First-principles data

Task: estimate the GGA-PBE result for a sheet of Sn₂GeSe₆ (in-plane strain: +3%, biaxial).
Answer: conduction band minimum below the vacuum level 5.78 eV

Task: estimate the GGA-PBE result for a sheet of germanium monotelluride.
Answer: conduction band minimum below the vacuum level 4.15 eV

Task: estimate the HSE06@PBE result for a sheet of W₃MoS₂Se₆ (in-plane strain: -1.5%, biaxial) (remark: doubtful).
Answer: conduction band minimum below the vacuum level 3.14 eV

Q: What does revPBE give for a sheet of zirconium chloronitride (in-plane strain: +2.4%, biaxial)?
A: The conduction band minimum below the vacuum level is 4.87 eV.

Q: What does PBE0@PBE give for a sheet of AuHO₂ (uniaxial strain ε_xx = -0.75%, x ∥ shortest lattice vector) (remark: doubtful)?
A: The conduction band minimum below the vacuum level is 4.17 eV.

Task: estimate the rev-vdW-DF2 result for a sheet of GST-124.
Answer: conduction band minimum below the vacuum level 4.31 eV

Task: estimate the LAK result for a sheet of germanium monoselenide.
Answer: conduction band minimum below the vacuum level 3.03 eV

Task: estimate the LDA result for a sheet of thallous fluoride.
Answer: conduction band minimum below the vacuum level 2.68 eV

Q: What does LDA give for a sheet of stannous oxide?
A: The conduction band minimum below the vacuum level is 2.79 eV.

Q: What does GGA-PBEsol give for a sheet of BiAsSeTe₂ (at the lattice parameters of BiSbSeTe₂)?
A: The conduction band minimum below the vacuum level is 4.92 eV.

Q: What does HSE06@PBE give for a sheet of SnZrS₄ (uniaxial strain ε_yy = +2.4%, y in-plane and ⊥ shortest lattice vector)?
A: The conduction band minimum below the vacuum level is 6.06 eV.

Task: estimate the HSE result for a sheet of tin(IV) selenide (at the lattice parameters of SnS₂).
Answer: conduction band minimum below the vacuum level 4.88 eV

Q: What does LDA give for a sheet of ordered MoSe₀.₅S₁.₅ (remark: doubtful)?
A: The conduction band minimum below the vacuum level is 4.02 eV.

Task: estimate the GGA-PBE result for a sheet of CdSnSe₂ (uniaxial strain ε_xx = +0.75%, x ∥ shortest lattice vector) (remark: doubtful).
Answer: conduction band minimum below the vacuum level 4.17 eV

Task: estimate the GGA-PBEsol result for a sheet of SnGePCl (in-plane strain: +0.75%, biaxial).
Answer: conduction band minimum below the vacuum level 4.43 eV

Q: What does HSE06@PBE give for a sheet of Mo₃S₄Se₂ (in-plane strain: -0.5%, biaxial) (remark: doubtful)?
A: The conduction band minimum below the vacuum level is 3.75 eV.

Q: What does GGA-PBE give for a sheet of InBiSe₂Te (in-plane strain: -0.5%, biaxial) (remark: doubtful)?
A: The conduction band minimum below the vacuum level is 4.50 eV.

Q: What does GGA-PBE give for a sheet of SbAsSeTe₂?
A: The conduction band minimum below the vacuum level is 4.29 eV.

Task: estimate the HSE06@PBE result for a sheet of Bi₅SbSeTe₈ (in-plane strain: +1%, biaxial).
Answer: conduction band minimum below the vacuum level 4.51 eV

Q: What does rVV10 give for a sheet of BiSbSeTe2 (+2% biaxial strain in its plane) (remark: doubtful)?
A: The conduction band minimum below the vacuum level is 5.02 eV.

Q: What does HSEsol give for a sheet of GeSSe (remark: doubtful)?
A: The conduction band minimum below the vacuum level is 5.67 eV.

Task: estimate the GGA-PBE result for a sheet of Sb₂Se₂Te (in-plane strain: +3%, biaxial) (remark: doubtful).
Answer: conduction band minimum below the vacuum level 5.28 eV

Task: estimate the GGA-PBEsol result for a sheet of platinum(IV) selenide (in-plane strain: +2.4%, biaxial).
Answer: conduction band minimum below the vacuum level 4.46 eV

Q: What does GGA-PBE give for a sheet of WTeSe?
A: The conduction band minimum below the vacuum level is 3.50 eV.